Calculated properties

bare (010) surface of NiSi (space group Pnma, b < a and b < c), surface Si atom (bonded to 4 Ni and Si, and to C of the adsorbate; 0.1 Å above the adsorbate-free surface's top heavy atom; one of 2 alike) beside reacted RuCp2 (rearranged), areal coverage of 0.89 per square nanometer
functional: r²SCAN+rVV10
remark: the thin slab distorts; the surface is metastable, as it has a lower form; other products may be lower
min. Si-Ni bond distance: 2.26 angstrom
distance from Si to its farthest bonded Ni neighbor: 2.40 angstrom
length of the Si–Si bond: 2.47 angstrom
Si–C bond length to the adsorbate: 1.92 angstrom